Q: What does LDA give for Ni3Co2Fe5 (space group No. 123) ([001]–[110] shear strain: +3.38%)?
A: The density of states within about 0.2 eV of the Fermi level is 1.273 states/eV per atom, the spin polarisation near the Fermi level is 16.02 % and the largest spin moment on one atom is 2.435 μB.

Q: What does revPBE give for Ni2CoPtSi4 (space group No. 6) (lattice parameters set to PtPdNi2Si4 values)?
A: The density of states within about 0.2 eV of the Fermi level is 0.350 states/eV per atom.

Q: What does LDA give for Ge2Ga2Te5 (space group No. 164) ((0001) biaxial strain, ε = -1%) (remark: doubtful)?
A: The density of states within about 0.2 eV of the Fermi level is 0.397 states/eV per atom and the energy relative to the unstrained cell is 1.575 meV/atom.

Q: What does PBEsol give for Ga2MoB2 (space group No. 44) (lattice parameters set to MoAl2B2 values) (remark: doubtful)?
A: The density of states within about 0.2 eV of the Fermi level is 0.052 states/eV per atom.

Task: estimate the PBEsol result for Nb2CN (space group No. 129) (ε = +4.5% along [001], all other strain components zero).
Answer: density of states within about 0.2 eV of the Fermi level 0.486 states/eV per atom

Q: What does WC give for W3GeSi5 (space group Imm2) (+1.6% biaxial strain in the (001) plane, other dimensions held) (remark: doubtful)?
A: The density of states within about 0.2 eV of the Fermi level is 0.107 states/eV per atom.

Task: estimate the PBEsol result for LuYOsMg (space group F-43m) (+1.6% uniaxial strain along [110]).
Answer: density of states within about 0.2 eV of the Fermi level 0.592 states/eV per atom, mean Fermi velocity 4.612 10⁵ m/s, energy relative to the unstrained cell 1.367 meV/atom and uniaxial stress, positive in tension 1.393 GPa

Q: What does LDA give for RuNiGa2 (space group P4/mmm) (at 6 GPa)?
A: The density of states within about 0.2 eV of the Fermi level is 0.344 states/eV per atom and the mean Fermi velocity is 5.658 10⁵ m/s.

Q: What does r2SCAN give for InNiLi2 (space group No. 216)?
A: The density of states within about 0.2 eV of the Fermi level is 0.449 states/eV per atom and the mean Fermi velocity is 7.077 10⁵ m/s.

Task: estimate the PBEsol result for Nb2S5 (space group No. 10) (7.5 GPa).
Answer: density of states within about 0.2 eV of the Fermi level 0.419 states/eV per atom and enthalpy relative to the I4/mmm structure -511.1 meV/atom

Q: What does r2SCAN+rVV10 give for Sc2OSeTe (space group R3m)?
A: The density of states within about 0.2 eV of the Fermi level is 0.105 states/eV per atom.

Q: What does r2SCAN give for Si3C2 (space group No. 8) (uniaxially strained by +1.6% along [010])?
A: The density of states within about 0.2 eV of the Fermi level is 0.134 states/eV per atom.